{"compound": "clean TiC(100)", "system": "reaction MoCl5 → MoCl4* + Cl*, surface cell area 1.21 nm², p = 10 Pa", "method": "transition-state theory on r2SCAN+rVV10", "remark": "this method missed its lab check on sticking probabilities", "Arrhenius activation energy of the reaction from the adsorbed state at 250 °C [eV]": 1.05, "log10 of the attempt frequency for reaction from the adsorbed state in s⁻¹ at 250 °C": 13.0, "log10 of the surface reaction rate constant relative to the adsorbed state, k in s⁻¹, T = 250 °C": 2.9, "log10 of the rate constant of the reverse reaction in s⁻¹ at 250 °C": -0.1, "log10 of the forward turnover frequency in s⁻¹ at 250 °C, neglecting the reverse reaction": 2.9}
{"compound": "unsupported 5-cation-layer HfO₂ (211) slab cleaved from the antipolar Pbca phase", "system": "bare slab, lateral cell dimensions optimized, areas based on the original cut, indices in the 10.0 × 5.2 × 5.0 Å basis", "method": "r2SCAN+rVV10", "remark": "this method missed its lab check", "Δd_1,2/d_bulk (cation layers counted from the surface, average of both surfaces) [%]": 1.4, "Δd_2,3/d_bulk (cation layers counted from the surface, average of both surfaces) [%]": 1.2}
{"compound": "*Si₂H₆ + *F → *SiH₃SiH₂ + *HF on MoSi₂(101̄1) (hexagonal, Si-terminated)", "method": "harmonic transition-state theory on RPBE//rev-vdW-DF2", "remark": "a bond is so stretched that an adsorbate may be little more than its pieces", "log10 of the reverse rate constant in s⁻¹ at 300 °C, per site at unit coverages": 3.8}
{"compound": "InGaZnO₄ in the amorphous phase", "system": "In atom (bonded to 6 O at 2.05 to 2.28 Å), defect-free quenched configuration #6", "method": "r2SCAN", "remark": "such values missed their lab check, which had only other elements; a learned potential made the glass", "¹¹⁵In nuclear quadrupole coupling constant (C_Q) [MHz]": 202, "EFG tensor asymmetry": 0.73}
{"compound": "CHCHCHCC* → CHCHCH* + C2* on Si-terminated CoSi₂(111)", "method": "optB88-vdW//rev-vdW-DF2", "remark": "not checked against measurements", "reaction energy for separately adsorbed reactants and products [eV]": 0.54}
{"compound": "amorphous InZnO_x (In/Zn = 1/1)", "system": "O atom (neighbours Zn at 1.91 Å (which has 3 O), In at 2.24 Å (6 O), In at 2.26 Å (5 O), In at 2.43 Å (4 O); 2.39 Å from the defect) at an O vacancy (charge +1; the missing O was bonded to 1 In and 2 Zn; nearest metals Zn at 1.8 Å, In at 2.0 Å, Zn at 2.3 Å, Zn at 3.4 Å and Zn at 3.5 Å)", "method": "LAK on r2SCAN geometries", "remark": "a learned potential made the glass; this form is never the stable one in HSE06", "atomic s spin population ρ_s in the PAW sphere [electrons]": 0.006, "α minus β p-electron population in the atom's PAW sphere [electrons]": 0.062}
{"compound": "gas-phase dissociative ionization e⁻ + IrMe(CO)3 → Ir(CO)3 + CH3⁺ + 2 e⁻", "method": "PBE0-D3(BJ)//ωB97X-D3(BJ)", "remark": "not checked against measurements", "thermochemical threshold at 0 K [eV]": 12.72}
{"compound": "[Zr(C₂H₅O₇P₂)(OH)(H₂O)₄] species in an aqueous medium", "system": "dodecahedral, singlet, ligand bound by 3 phosphoryl O, protonated at alcohol O and phosphoryl O; ligand, in any protonation state: 1-hydroxyethane-1,1-diphosphonate", "method": "ωB97M-V/SMD//B3LYP-D4 with 12 explicit outer waters", "total IAO charge on the outer water molecules [e]": 0.04}
{"compound": "4H-silicon carbide", "space_group": "P6₃mc, #186", "system": "F at the C position (F_{C}), C k-site, spin moment 1 μB at q = 0, 0 μB at q = -1, not the ground-state structure at q = -1 but a metastable one", "method": "HSE06", "remark": "such values missed their lab check", "E(q = 0, R_eq of q = -1) − E(q = 0, R_eq of q = 0) [eV]": 0.52, "Huang-Rhys parameter for charge state 0, from the relaxed geometry of charge state -1": 11, "effective phonon energy at charge 0, 0/-1 configuration coordinate [meV]": 41, "E(q = -1, R_eq of q = 0) − E(q = -1, R_eq of q = -1) [eV]": 0.35, "Huang-Rhys parameter for charge state -1, from the relaxed geometry of charge state 0": 6.4, "effective phonon energy at charge -1, 0/-1 configuration coordinate [meV]": 47}
{"compound": "Ru(0001) (clean surface)", "system": "reaction Ru(PhEt)(Et-chd) → Ru(PhEt)* + Et-chd* (Ru(PhEt)(Et-chd) = (1-ethyl-1,4-cyclohexadiene)(ethylbenzene)ruthenium) at a full inhibitor layer of (dimethylamino)trimethylsilane (bound by SiMe3(NMe2) → SiC5H14N* + ½ H2; 1.9 per nm²), surface cell area 1.57 nm², p = 10 Pa", "method": "transition-state theory on r2SCAN+rVV10", "remark": "not checked against measurements; a spectator ligand has slipped on or left its metal; from a constrained structure, not a true saddle; the inhibitors move aside, over an unknown barrier; with estimated vibrations", "log10 of the rate constant of the reverse reaction in s⁻¹ at 250 °C": -10.0}
{"compound": "HF-mediated Si–Ge bond hydrolysis in Si(GeH₃)(OH)₂–GeH₃ (SiGe cluster model) in water", "system": "reactants plus 3 explicit H2O, etchant conc. 1 M, direct non-adduct route", "method": "LC-ωPBE-D3(BJ)/SMD//B3LYP-D4", "remark": "this method missed its lab check; ωB97M-V's barriers for Ge and SiGe are far above those from measured etch rates", "effective activation Gibbs energy at 25 °C (maximum rise above the lowest preceding minimum, reactants included) [kJ mol⁻¹]": 100.0, "common logarithm of the transition-state theory (TST) rate per bond per second in 1 molar etchant at 25 °C": -4.7}
{"compound": "pristine α-Al₂O₃(0001)", "system": "etch step *Al + *OH + HBr(g) → *Al-Br + H2O(g) (HBr turning OH into H2O; once the site has reacted with 1 HBr), simulation box with 1.37 nm² in-plane area", "method": "r2SCAN+rVV10", "ZPE correction to E_a (adsorbed state → TS) [eV]": -0.02, "zero-point energy correction to the TS energy with respect to the isolated reactants [eV]": 0.02, "ZPE correction to the reactant adsorption energy [eV]": 0.04, "ZPE(separated products) − ZPE(separated reactants) [eV]": 0.02}
{"compound": "gas-phase dissociative electron attachment e⁻ + Hf(MeCp)(NMe2) → Hf(NMe2) + MeCp⁻", "method": "PBE0-D3(BJ)//ωB97X-D3(BJ)", "remark": "not checked against measurements; a ground state's spin is unsure", "thermochemical threshold at 0 K [eV]": 2.55}
{"compound": "single Na atom on freestanding 1H-WS₂ monolayer with two adjacent S vacancies in the top S layer", "method": "RPBE on r2SCAN+rVV10 geometries", "remark": "not checked against measurements", "through-layer migration barrier for an atom landing on the upper face, relative to its landing site [eV]": 7.72, "energy barrier for penetration through the sheet from below, measured from the landing site [eV]": 7.41}
{"compound": "Pca2₁ ZrO₂ with Al on 6.25% and Ta on 6.25% of the cation sites", "system": "fully relaxed, single Zr₂₈Al₂Ta₂O₆₄ SQS", "method": "r2SCAN+rVV10", "unit-cell volume per cation site [Å^3]": 33.45, "mean polar displacement of the anions from their fluorite sites [angstrom]": 0.251}
{"compound": "polar orthorhombic (Pca21) Hf₀.₅Zr₀.₅O₂ with Ca on 6.25% of the cation sites and compensating vacancies on 3.12% of the O sites", "system": "unstressed, one Hf₁₅Zr₁₅Ca₂O₆₂ SQS, +P to −P along the lowest unconstrained path located, 32 f.u. switched", "method": "r2SCAN+rVV10", "remark": "not checked against measurements", "ferroelectric switching barrier [meV per formula unit]": 27.0}
{"compound": "one Cu atom on free-standing graphene with a 21.8° tilt boundary of pentagons and heptagons", "method": "rev-vdW-DF2 on r2SCAN+rVV10 geometries", "remark": "the same calculation in r2SCAN+rVV10 missed its lab check", "E_b at the lowest-energy site, relative to the free atom (positive = bound) [eV]": 0.66, "E_TS − E_free atom for penetration through the sheet [eV]": 4.53, "energy relative to an adatom on the pristine sheet at its deepest site [eV]": -0.28, "relative energy of the pass-through transition state (zero: adatom on pristine sheet) [eV]": 4.91}
{"compound": "gaseous GaHCl2", "system": "name: dichlorohydridogallium", "method": "r2SCAN-D4//ωB97X-D3(BJ)", "remark": "not checked against measurements", "ionization energy (adiabatic) [eV]": 10.71, "vertical electron affinity (VEA) [eV]": 0.29, "AEA [eV]": 1.39, "E(neutral) − E(anion) at the anion's equilibrium geometry [eV]": 2.55}
{"compound": "clean RuAl(110)", "system": "surface Al atom (bonded to 6 Ru and 3 Al, and to Cl of the adsorbate; level with the adsorbate-free surface's top heavy atom) beside reacted SiCl4 (split into Cl2Si (on Ru) and 2 × Cl (on Al and Ru)), surface coverage 1.00 nm⁻²", "method": "r2SCAN ΔSCF on r2SCAN+rVV10 geometries", "remark": "its lab check passed, but had no case like this; other products may be lower", "E_B(Al 2p3/2) − E_B(substrate Al 2p3/2) [eV]": 0.75, "Al 2p3/2 BE shift from the substrate line (initial-state part only) [eV]": 0.83, "Al 2p3/2 core-level shift from the substrate line (final-state part only) [eV]": -0.08}
{"compound": "FeSi-type RuSi", "space_group": "P213", "system": "S on Si's site, with the pure elements as reservoirs", "method": "r2SCAN with HSE06 band edges", "remark": "an unsure finite-size correction; not checked against measurements", "formation energy with the Fermi level at midgap [eV]": 1.97, "equilibrium charge state for a mid-gap Fermi level [e]": 2}
{"compound": "fluorinated monoclinic HfO2(-111), with 18.3 F per nm²", "system": "reaction Hf* + 4 F* + 2 SiBr4(g) → Hf vacancy + HfF2Br2(g) + 2 SiFBr3(g) at a top Hf atom (originally bonded to already come out onto the surface, 6.3 Å from its site, and has 6 F), in a rebuilt form of the surface, 1.31 nm² cell", "method": "rev-vdW-DF2//r2SCAN+rVV10", "remark": "r2SCAN+rVV10 missed its lab check on which materials etch; the surface has many rebuilt forms, and lower ones may exist; the surface is metastable, as it has a lower form", "energy change of the overall reaction per etched atom [eV]": 1.72}
{"compound": "layered hexagonal polymorph of Al₀.₇₅Sc₀.₂₅N (kept unbuckled) with magnesium on 6.25% of the metal sites and 2.08% of the nitrogen sites vacant for charge balance", "system": "fully relaxed, single Al₃₃Sc₁₂Mg₃N₄₇ SQS", "method": "HSE06 on r2SCAN+rVV10 geometries", "remark": "this method missed its lab check", "computed E_gap (counting any defect levels) [eV]": 1.50}
{"compound": "a free-standing (001) film of 6 cation layers cut from tetragonal (P42/nmc) ZrO2", "system": "indexed on a 3.6 × 3.6 × 5.2 Å cell, at +3% biaxial strain, bare, held to its symmetry", "method": "r2SCAN+rVV10", "remark": "not checked against measurements", "bulk stress σ_xx at the same strain (x along the 5.24 Å in-plane cell edge, tension positive) [GPa]": 15.95, "σ_22 for bulk material strained to match the film (axis 2 in-plane and perpendicular to the 5.24 Å cell edge, tension positive) [GPa]": 15.95, "magnitude of the in-plane shearing stress parallel to the cell's 5.24 Å side in a bulk crystal under identical strain [GPa]": 0.02}
{"compound": "β-Si₃N₄(0001) surface with NH₂ and NH densities of 6.0 and 6.0 per nm², after 4.0 HCl per nm² were adsorbed", "system": "reaction HCl(g) → HCl(surface, split or whole), periodic surface cell, 1.50 nm² in area", "method": "HSE06//r2SCAN+rVV10", "remark": "not checked against measurements", "ΔE_r averaged over coverage from 0 to this value [eV]": -0.86, "average reaction energy from 2.7 per nm² to this coverage [eV]": -0.56}